{"compound": "ordered Al₁.₅Ga₀.₅O₃", "space_group": "Cm", "system": "+4.5% biaxial strain in the (010) plane", "method": "r²SCAN", "volume per atom [Å³ per atom]": 10}
{"compound": "ordered YScAl₀.₅In₁.₅N₄", "space_group": "P2", "system": "-0.75% uniaxial strain along [001]", "method": "PBE", "volume per atom [Å³ per atom]": 13}
{"compound": "Ti₂NbCN₂", "space_group": "P3̄m1", "system": "-1.5% biaxial strain in the (0001) plane", "method": "MACE-MPA-0 (machine-learned potential)", "volume per atom [Å³ per atom]": 10}
{"compound": "CuGaPCl", "space_group": "I2₁2₁2₁", "method": "PET-OMAD-S+D3(BJ) (machine-learned potential)", "volume per atom [Å³ per atom]": 19}
{"compound": "AuCu₂Sn", "space_group": "Amm2", "system": "+0.5% biaxial strain in the (001) plane", "method": "PBE", "volume per atom [Å³ per atom]": 17}
{"compound": "ZrSiC2", "space_group": "R3m", "system": "+2.25% uniaxial strain along [0001]", "method": "PBEsol", "volume per atom [Å³ per atom]": 13}
{"compound": "RuCuCo", "space_group": "Imm2", "method": "PBE", "volume per atom [Å³ per atom]": 12}
{"compound": "ReMoO₆", "space_group": "P4/mmm", "system": "at 7.5 GPa", "method": "optB88-vdW", "volume per atom [Å³ per atom]": 13}
{"compound": "Co₃Cu₃Al₂", "space_group": "R3̄m", "method": "r²SCAN", "remark": "doubtful", "volume per atom [Å³ per atom]": 12}
{"compound": "TiWC", "space_group": "P3m1", "system": "-1% biaxial strain in the (10-10) plane", "method": "r²SCAN", "volume per atom [Å³ per atom]": 12}
{"compound": "KBaInP2", "space_group": "P-4m2", "method": "PET-OMAD-S (machine-learned potential)", "volume per atom [Å³ per atom]": 37}
{"compound": "SrBiCuS3", "space_group": "Cmcm", "method": "SevenNet-l3i5 (machine-learned potential)", "volume per atom [Å³ per atom]": 23}